At the GGA-PBEsol level, Cu5Si in Amm2 shows a density of states within about 0.2 eV of the Fermi level of 0.270 states/eV per atom. At the r²SCAN level, InGa$_{6}$As$_{3}$Sb$_{4}$ in R3m (biaxially strained by -1% in the (0001) plane) shows an energy relative to the unstrained cell of 2.299 meV/atom and a mean in-plane stress, positive in tension of -1.319 GPa. According to MACE-MPA-0 (machine-learned potential), Fe$_{2}$Al$_{2}$Si in P$\bar{3}$m1 has an elastic constant C44 of 77.17 GPa, a Poisson's ratio (Hill average) of 0.293, a longitudinal speed of sound in a polycrystal of 6.948 km/s, a transverse speed of sound in a polycrystal of 3.758 km/s and an elastic Debye temperature of 527.0 K. At the r²SCAN level, AlGaTeSSe in Pc (under +3.38% shear between [100] and [010]) shows a mean distance to the nearest neighbour of 2.380 Å, a shortest distance from Al to its first shell of neighbours of 2.268 Å and a longest distance from Al to its first shell of neighbours of 2.669 Å. According to MACE-MPA-0 (machine-learned potential), Ag4TeSe5 in I4/m has a formation energy of -0.1 eV/atom. At the r2SCAN+D3(BJ) level, C$_{4}$Cl$_{6}$Ge$_{2}$O$_{4}$Ru in P2$_{1}$/c (at 2 gigapascals) shows a computed band gap of 3.5 eV. According to SevenNet-0 (machine-learned potential), Ti$_{2}$CrRuN$_{4}$ in P3m1 has an elastic constant C11 of 265.2 GPa, an elastic constant C12 of 274.5 GPa, an elastic constant C13 of 118.6 GPa, an elastic constant C33 of 461.3 GPa and an elastic constant C44 of -549.9 GPa. At the r²SCAN level, CdB$_{2}$Te$_{4}$ in I422 (keeping the PbB$_{2}$Te$_{4}$ lattice) shows a computed band gap of 0.0 eV. At the GGA-PBEsol level, cubic CaSiO$_{3}$ perovskite in Pm$\bar{3}$m (uniaxial strain ∥ [001]: -4.5%, transverse dimensions constant) shows an electron effective mass of 0.44 m_e. At the r²SCAN level, HfFeAl$_{5}$ in P4/mmm (-3.6% equibiaxial strain in (110), other strain components zero) (remark: doubtful) shows an energy relative to the unstrained cell of 42.95 meV/atom. According to mBEEF, TiNbCo$_{5}$Pt in Pmm2 has a volume of 12 Å³/atom. At the GGA-PBEsol level, Sc$_{2}$Au in I4/mmm shows a formation energy of -0.5 eV/atom. At the r²SCAN level, CrPd3Au in C2/c (no spin) shows a computed band gap of 0.0 eV. According to r²SCAN, Ca$_{5}$Ga$_{2}$P$_{4}$ in Cmce (at 6 gigapascals) has a volume of 24 Å³/atom. At the r²SCAN level, CaAg2GeO4 in I222 (on the lattice of SrAg2GeO4) shows a mean distance to the nearest neighbour of 1.991 Å and a mean distance from the Ca site to its 4 nearest neighbours of 2.547 Å. According to SevenNet-l3i5 (machine-learned potential), Cd$_{2}$Hg$_{2}$SeTe$_{3}$ in P3m1 has a bulk modulus of 35 GPa. At the r²SCAN level, CuSi in P6$_{3}$/mmc shows a mean Fermi velocity of 8.211 10⁵ m/s and an energy relative to the Immm structure of 372.3 meV/atom. According to r²SCAN, InAlP2 in P3m1 has a volume of 23 Å³/atom. At the PET-OMat-S (machine-learned potential) level, Sc$_{3}$VRu$_{4}$ in R$\bar{3}$m (biaxially strained by +0.75% in the (0001) plane) shows a volume of 16 Å³/atom. According to PBEsol+SOC, HfZr$_{3}$Co$_{4}$Pt$_{4}$In$_{4}$ in P$\bar{4}$3m has a magnetic moment of 0.3 μB/atom. According to GGA-PBEsol, MoCr$_{5}$AlGa in Pmm2 (+2.4% equibiaxial strain in (001), other strain components zero) has a density of states within about 0.2 eV of the Fermi level of 0.702 states/eV per atom, an energy relative to the unstrained cell of 22.62 meV/atom and a mean in-plane stress, positive in tension of 11.78 GPa. According to r2SCAN-L, W4NiGaS8 in F-43m has a volume of 17 Å³/atom. At the HSE level, MgCu$_{2}$SiSSe$_{3}$ in Cm shows an electron effective mass of 0.20 m_e. According to rMS-RPBEl, Cr$_{2}$Mn$_{3}$Al in P4/mmm (at 5 gigapascals) has a volume of 11 Å³/atom.